Simulation summary

cubic GaP(100) with a pyrite CoS2(100) overlayer by r²SCAN+rVV10 (remark: this method failed a lab check: work of separation) => work of separation 0.73 J m⁻²
Ni(001)/Ta2O5(110) stack by r²SCAN+rVV10 (remark: this method failed a lab check: a work of adhesion's change between two substrates) => work of separation 1.52 J m⁻², work of adhesion (limited to the metal's work of cohesion) 1.52 J m⁻², contact angle θ 118 degrees
P42/mnm MoO2(100) on P63/mmc Zn(0001) by r²SCAN+rVV10 => work of separation 0.67 J m⁻², minimum distance across the interface d_min 2.14 Å, ΔΦ (film relative to the substrate) 1.94 eV
orthorhombic GeAsSe(001) with a tetragonal Cu2ZnGeS4(001) overlayer by r²SCAN+rVV10 => work of separation 0.59 J m⁻², minimum distance across the interface d_min 2.48 Å, interfacial dipole 0.53 eV
Cmcm BaPd(010) on P4/mmm CoPt(101) by r²SCAN+rVV10 => work of separation 1.79 J m⁻², minimum distance across the interface d_min 2.78 Å, ΔΦ (film relative to the substrate) -2.95 eV
cubic PbS(110) with a pyrochlore Ca2Nb2O7(110) overlayer by r²SCAN+rVV10 => work of separation 0.52 J m⁻², minimum distance across the interface d_min 2.24 Å, interfacial dipole -0.99 eV
Pm-3m VTc(100) on Fm-3m PbSe(100) by r²SCAN+rVV10 (remark: this method failed a lab check: work of separation) => work of separation 2.70 J m⁻²
Cu(111)/Pt2Si(101) stack by r²SCAN+rVV10 => work of separation 2.93 J m⁻², work of adhesion (limited to the metal's work of cohesion) 2.93 J m⁻², contact angle θ 55 degrees, equilibrium interfacial distance d_0 2.07 Å
R-3m Ti5Al2C3(0001) on P-4m2 Ga2AsP(100) [zincblende (110)] by r²SCAN+rVV10 (remark: this method failed a lab check: work of separation) => work of separation 3.24 J m⁻²
cubic Si(110) with a monoclinic Pt5Se4(001) overlayer by r²SCAN+rVV10 (remark: this method failed a lab check: work of separation) => work of separation 1.87 J m⁻²
trigonal CaZn2P2(0001) with a B20 PdGa(111) overlayer by r²SCAN+rVV10 (remark: this method failed a lab check: work of separation) => work of separation 1.94 J m⁻²
Au(111)/W2C(101) stack by r²SCAN+rVV10 => work of separation 2.93 J m⁻², work of adhesion (limited to the metal's work of cohesion) 2.45 J m⁻², contact angle θ 0 degrees, equilibrium interfacial distance d_0 1.96 Å